PbSe2 (space group Pa-3) (+1.2% biaxial strain in the (111) plane) was studied in HSE06, where its calculated band gap equals 0.99 eV.

Within TASK, W2S3Te (space group P3m1) (+2% uniaxial strain along [11-20]) is found to have a calculated band gap of 0.29 eV.

zinc-blende ZnSe (space group F-43m) (+2.25% uniaxial strain along [110], other dimensions held) was studied in HSE06, where its calculated band gap equals 2.27 eV. Experimentally, unstrained ZnSe (sphalerite, F-43m) has a band gap of 2.58 eV (at Γ).

Within DSH+SOC, tetragonal Ba2 Lu2 O5 (space group P4/mmm) ((001) in-plane biaxial strain of +3%) is found to have a calculated band gap of 4.70 eV.

Within HSE06, orthorhombic calcium peroxide (space group Immm) ((100) in-plane biaxial strain of -2.25%) is found to have a calculated band gap of 4.12 eV.

Within AM05, monoclinic Cu1 Ga1 O2 (space group C2/m) is found to have a calculated band gap of 0.93 eV. When Cu1 Ga1 O2 (phase not stated) is measured, the optical gap is 3.6 eV (direct absorption edge, at F and L points).

Within LDA, orthorhombic ordered Ta₁.₅Nb₀.₅Au₃ (space group Amm2) is found to have a calculated band gap of 0.00 eV.

GaAl2BAs4 (space group P3m1) was studied in B3PW91, where its calculated band gap equals 1.15 eV.

BaCo2F6 (space group P-31m) (+2.4% uniaxial strain along [11-20]) was studied in PBEsol, where its calculated band gap equals 0.31 eV.

trigonal S1 Se7 Sn1 Zr3 (space group P3m1) was studied in revPBE0, where its calculated band gap equals 1.73 eV.

orthorhombic Li2 S3 Si1 (space group Cmc2₁) (P = 8 GPa) was studied in evGW0@PBEsol, where its calculated band gap equals 4.82 eV.

trigonal Mo1 N1 Nb1 (space group P31m) was studied in HSE06, where its calculated band gap equals 0.00 eV.

Rh5Sn (space group Cmmm) was studied in HISS, where its calculated band gap equals 0.00 eV.

tetragonal Fe2 Ti3 Zn1 (space group P4/mmm) (P = 5 GPa) was studied in HSE06, where its calculated band gap equals 0.00 eV.

Within PBEsol, L12 CrNi₃ (space group Pm3̄m) (under uniaxial strain of +1% in the [001] direction) is found to have a calculated band gap of 0.00 eV.

Within HSE03, trigonal Al1 Hg1 I1 S1 (space group P3m1) is found to have a calculated band gap of 1.38 eV.